DFT results

Q: What does r2SCAN+rVV10 give for monoclinic Y:HfO2 (space group P21/c) with 6.25% Y on the cation sublattice, 1.56% compensating vacancies on the O sublattice and sequential dopant filling of adjacent cation layers perpendicular to the polar phase's c axis (fully relaxed Hf30Y2O63 supercell)?
A: The mean bond length at Y sites is 2.207 Å.